Simulation summary

## diamond cubic Si, Cr_{i}–C_{Si} pair, charge 0, spin 2, about Cs symmetry, nucleus: Si with 4 Si at 2.31 to 2.39 Å and 1 Cr at 2.57 Å, 2.57 Å from the atom with the most spin
hybrid DFT (HSE06) results
remark: the isotropic part lacks core polarization
weakest principal silicon-29 hyperfine coupling: 6.34 MHz
intermediate-magnitude principal value of the ²⁹Si hyperfine tensor: 6.86 MHz
largest-magnitude principal value of the ²⁹Si hyperfine tensor: 7.44 MHz

## 3C-SiC (space group F-43m, #216), N_{i} center, 3C polytype, charge +2, spin 1/2, about C2v symmetry, nucleus: Si with 4 C at 1.84 to 1.89 Å, 2.65 Å from the atom with the most spin, mean of 2 alike
hybrid DFT (HSE06) results
remark: the isotropic part lacks core polarization
weakest principal silicon-29 hyperfine coupling: -27.5 MHz
intermediate-magnitude principal value of the ²⁹Si hyperfine tensor: -28.3 MHz
largest-magnitude principal value of the ²⁹Si hyperfine tensor: -70.5 MHz